Computed values

Crystal & Symmetry & Functional & Remark & Magnetization M [μ_B/atom] \\
\hline
Mn$_2$Co$_3$As & P6$_3$/mmc & r2SCAN & the magnetic order is undecided & 0.00 \\
CeScSb$_2$ & Fd$\bar{3}$m & r2SCAN & the magnetic order is undecided & 0.00 \\